compound & space group & case & method & remark & result \\
\hline
m-hafnium dioxide & - & Al–N complex (Al$_{Hf}$–N$_{O}$), charge +3, spin 1/2, on the O site with 3 Hf at a mean 2.08 Å, about C1 symmetry, nucleus: Hf with 7 O at 2.05 to 2.29 Å, 3.21 Å from the atom with the most spin & HSE06 & the isotropic part lacks core polarization & isotropic component of the ¹⁷⁷Hf hyperfine tensor 27.4 MHz; axial hyperfine constant b of hafnium-177 with A∥ = a + 2b 2.94 MHz \\
substitutional nitrogen impurity (N_O) in amorphous In-Ga-Zn-O of composition In:Ga:Zn = 1:4:1 & - & on a threefold O site with Ga neighbors at 1.80, 1.81 and 2.03 Å in the pristine host, Fermi energy at the conduction band edge, with respect to ½N$_{2}$ and ½O$_{2}$ & HSE06 & a learned potential made the glass; not checked against measurements, and a related check on crystals missed; a single hole may be bound too weakly; one site in one model & E$_{f}$ (q = 0) 4.71 eV \\
adsorbed SiH$_{3}$CH$_{3}$ on Si-terminated Mo$_{3}$Si(110) & - & - & optB88-vdW//rev-vdW-DF2 & the same calculation in rev-vdW-DF2 missed its lab check & chemisorption or physisorption energy (negative if bound) -1.30 eV; formation energy taking CH$_{4}$(g), SiH$_{4}$(g) and H$_{2}$(g) as reference states -1.06 eV \\
bare α-Al2O3(0001) & - & surface Al atom (bonded to 3 O, and to Cl of the adsorbate; 0.4 Å above the adsorbate-free surface's top heavy atom; one of 3 alike) beside intact adsorbed ZrCl4, coverage 0.73 per nm² & r²SCAN on r²SCAN+rVV10 geometries & - & Bader charge on Al in the ground state 2.46 e; final-state partial charge on Al from Bader analysis, including the charge of the core hole 2.87 e \\
rhodium aluminide & Pm-3m & neutral vacant Al site, Δμ_Al = 0 relative to the pure element & RPBE on rescaled r²SCAN geometries & not checked against measurements & ΔE$_{f}$ 1.80 eV \\
monoclinic ZrO$_{2}$ (P21/c) alloyed with Sn at 25% of the metal sites & - & 0 GPa, Zr$_{24}$Sn$_{8}$O$_{64}$ quasirandom supercell, single configuration & PBEsol & not checked against measurements & E − E_Pca2_1 -38.0 meV per formula unit \\
reactant complex of the gas-phase oxidative addition Rh(acac)(CO) + H2O → RhH(acac)(OH)(CO) & - & singlet; acac: acetylacetonate & PW6B95-D3(BJ)//ωB97X-D3(BJ) & not checked against measurements & enthalpy change from the free reactants at 298 K -95.2 kJ/mol \\
amorphous InGaO_x (In/Ga = 3/1) & - & In atom (bonded to 5 O; 2.88 Å from the defect) at interstitial H (charge +1; as a hydroxyl; nearest metals In at 2.8 Å, Ga at 2.9 Å, In at 2.9 Å, In at 3.1 Å and In at 3.1 Å) & r2SCAN & such values missed their lab check, which had only other elements; a learned potential made the glass; includes a lasting rearrangement of the glass & indium-115 quadrupolar coupling C_Q 199 MHz; EFG asymmetry parameter η 0.67 \\
CaZn$_{2}$Al$_{2}$ & I4/mmm & - & HSE06 & not checked against measurements & ballistic-limit conductance per cross-sectional area, current crossing the (001) plane 0.575 ×10¹⁵ S/m²; ballistic-limit conductance per cross-sectional area, current crossing the (100) plane 0.637 ×10¹⁵ S/m²; ballistic-limit conductance per cross-sectional area, current crossing the (110) plane 0.639 ×10¹⁵ S/m²; ballistic-limit conductance per cross-sectional area, current crossing the (101) plane 0.663 ×10¹⁵ S/m²; ballistic-limit conductance per cross-sectional area, current crossing the (111) plane 0.647 ×10¹⁵ S/m²; ballistic conductance per area, mean over all planes 0.643 ×10¹⁵ S/m² \\
polar orthorhombic (Pca21) Hf0.5Zr0.5O2 with V on 6.25% of the cation sites and N on 3.12% of the anion sites & - & stress-free, one quasi-random Hf15Zr15V2O62N2 cell, uniform polarization reversal with oxygen crossing the cation planes, through Pbcm & PBEsol & not checked against measurements & ferroelectric switching barrier 135.6 meV per formula unit; E$_{reversed}$ − E$_{initial}$ (dopants fixed in place) 0.8 meV per formula unit; P$_{s}$ = ΔP/2 along the c axis 71.3 μC cm⁻² \\
quartz (silicon dioxide) & P3$_{2}$21 & Al–B complex (Al$_{Si}$–B$_{Si}$), charge -1, C1 symmetry, local vibrational mode: the only one, in a phonon gap & r2SCAN & its lab check passed, but had no case like this; may lie within the host's longitudinal optical band & harmonic wavenumber 908 1/cm; harmonic wavenumber ν̃ after ¹¹B → ¹⁰B isotope substitution of the defect boron atom 928 1/cm; harmonic frequency with ³⁰Si replacing ²⁸Si at a nearby Si site 902 1/cm \\
a-InGaZnO$_{4}$ & - & In atom (with a share of the trapped electrons; neighbours O at 2.04, 2.12, 2.16, 2.29 and 2.52 Å; nearest metal In at 2.85 Å; 4.98 Å from the defect) at interstitial H (charge -1; as a hydroxyl; nearest metals Ga at 2.7 Å, In at 2.8 Å, In at 2.8 Å, Zn at 2.9 Å and In at 2.9 Å) & LAK on r²SCAN geometries & such values missed their lab check, which had only other elements; a learned potential made the glass; it may ionize in a larger cell; metals trap two of the electrons, and in HSE06 such forms are almost never as stable as charge +1 & indium-115 quadrupolar coupling C_Q -243 MHz; EFG asymmetry parameter η 0.35 \\
amorphous InZnO_x (In/Zn = 2/1) & - & O atom (bonded to 2 In and 1 Zn; to 3 In and 1 Zn without the defect; 3.06 Å from the defect) at interstitial H (charge -1; as a hydroxyl; nearest metals Zn at 2.5 Å, Zn at 2.6 Å, In at 2.6 Å, In at 2.6 Å and In at 2.8 Å) & HSE06 on r²SCAN geometries & such values missed their lab check; a learned potential made the glass; it may ionize in a larger cell; metals trap two of the electrons, and in HSE06 such forms are almost never as stable as charge +1; includes a lasting rearrangement of the glass & ¹⁷O QCC (C_Q) 2.79 MHz \\
gaseous Te(SiMe3)F & - & name: fluoro(trimethylsilyl)tellurium & B2GP-PLYP-D3(BJ)//ωB97X-D3(BJ) & not checked against measurements & vertical ionization energy 8.20 eV; adiabatic ionisation energy 7.95 eV; VEA 0.48 eV; electron affinity (adiabatic, anion rearranged) 1.91 eV; E(neutral) − E(anion) at the rearranged anion geometry 3.29 eV \\
amorphous GaZnO_x (Ga/Zn = 5/1) & - & H atom (neighbours Ga at 1.71 Å (which has 4 O), Ga at 1.84 Å (3 O); nearest O at 2.47 and 2.60 Å) at an O vacancy holding one H (charge 0; as H on metal; the missing O was bonded to 3 Ga; nearest metals Ga at 1.7 Å, Ga at 1.9 Å, Ga at 2.1 Å, Ga at 3.4 Å and Ga at 3.5 Å) & r2SCAN & not checked against measurements; a learned potential made the glass; it may ionize in a larger cell; this form is never the stable one in HSE06 & one-third of the trace of the ¹H hyperfine tensor 157 MHz; smallest-magnitude eigenvalue of the ¹H hyperfine matrix 145 MHz; principal ¹H hyperfine coupling constant of intermediate magnitude 147 MHz; largest-magnitude principal value of the ¹H hyperfine tensor 179 MHz \\
B2 RuAl & Pm-3m & Nb on Ru's site & r2SCAN & not checked against measurements & relaxation volume ΔV$_{rel}$ 7.3 Å³; strain derivative of the formation energy under tensile biaxial strain in the (001) plane -108 meV/%; dE_f/dε (uniaxial stress ∥ [100], tensile ε > 0) -37 meV/% \\
ScCuSi & Pnma & r2SCAN cell and atomic positions, with c > a > b & r2SCAN & - & ballistic-limit conductance per cross-sectional area, current crossing the (001) plane 0.244 ×10¹⁵ S/m²; ballistic-limit conductance per cross-sectional area, current crossing the (100) plane 0.156 ×10¹⁵ S/m²; ballistic-limit conductance per cross-sectional area, current crossing the (010) plane 0.246 ×10¹⁵ S/m²; ballistic-limit conductance per cross-sectional area, current crossing the (110) plane 0.229 ×10¹⁵ S/m²; ballistic-limit conductance per cross-sectional area, current crossing the (101) plane 0.208 ×10¹⁵ S/m²; ballistic-limit conductance per cross-sectional area, current crossing the (011) plane 0.241 ×10¹⁵ S/m² \\
Mo$_{3}$Al & Pm-3n & one H atom captured by the Al monovacancy, H adjacent to 3 Mo & r²SCAN+rVV10 on rescaled r²SCAN geometries & not checked against measurements & binding energy E$_{b}$ between the vacancy and the H interstitial (zero-point vibrations omitted, positive if binding is favourable) 0.95 eV; vacancy trap binding energy for the hydrogen interstitial (attraction positive, r2SCAN ZPVE included) 1.00 eV \\
reaction Rh(acac)3* + H* → Rh(acac)2* + Hacac* on Rh(111) precovered with 7.6 H per nm² & - & 1.57 nm² cell, Hacac: acetylacetone (enol), acac: acetylacetonate & rev-vdW-DF2 & the barrier may be too high, as the path starts above the reactants' lowest state; DFT didn't follow the whole path & transition-state Rh–O bond length for the bond being broken 3.00 Å; O-H bond length in the transition state (forming bond) 1.34 Å; magnitude of the TS imaginary frequency with the slab atoms held fixed 1330 1/cm; net Bader charge on the adsorbate in the activated complex -0.56 e; ΔE$_{ZPE}$‡ for the forward reaction -0.10 eV \\
In atom dissolved interstitially in amorphous SiOCN with 11% H content & - & defect charge +3, energetically preferred site of each cell, arithmetic mean over cells & r2SCAN & the glass is a bond-switching model & Bader charge on the In atom 1.74 e; total magnetization 0 μB \\
α-silicon nitride & - & Ge substituting for Si, Wyckoff position 6c, coordinated by 4 N at an average distance of 1.74 Å & DD-RSH-CAM & - & (0/2-) transition level above the valence band 5.85 eV; (0/2-) transition level below the conduction band 1.40 eV \\
perovskite SrTiO3 with 1 Ba for Sr in 4 formula units & - & (110) film clamped to the lattice of SrRuO3, space group Pm, pseudocubic axes a ≤ b & PBEsol & the same calculation in PBEsol on the r2SCAN+rVV10 structure missed its lab check; functionals give different space groups; for one orientation of the dopants & optical dielectric constant ε$_{opt}$ (E ∥ a) 6.10; high-frequency dielectric constant along b 6.10; optical-frequency dielectric constant for E ∥ c 6.26 \\
sulfur-substituted Zn$_{0.67}$Mg$_{0.33}$O in the wurtzite structure at an anion-site concentration of 4.17% & - & 0 GPa, Zn$_{32}$Mg$_{16}$O$_{46}$S$_{2}$ quasirandom supercell, single configuration & HSE06 & this method missed its lab check & calculated energy gap (counting any defect levels) 3.06 eV \\
pristine TiN (100) facet & - & surface Ti atom (bonded to 5 N, and to O of the adsorbate; 0.1 Å below the adsorbate-free surface's top heavy atom) beside intact adsorbed BuOH, θ = 0.86 nm⁻² & RPBE ΔSCF on r²SCAN+rVV10 geometries & its lab check passed, but had no case like this & Ti 2p3/2 core-level shift with respect to the substrate line 0.12 eV \\